First-principles data

free-standing (001) slab of polar orthorhombic (Pca21) Hf$_{0.5}$Zr$_{0.5}$O$_{2}$ with 4 cation layers, polar along c, Hf and Zr ordered in alternate layers, after adsorption of 2 H$_{2}$O on each face of the 26 Å² cell / r²SCAN on r²SCAN+rVV10 geometries (remark: not checked against measurements; includes the effect of the field from its faces' net charge; it may have no barrier to the lower form; only metastable) / slab energy in excess of the bulk crystal and free H$_{2}$O at 0 K, divided by the total area of both surfaces: -0.016 J/m2 / energy with respect to the bulk monoclinic (P21/c) phase and isolated H$_{2}$O at 0 K: 48.6 meV per cation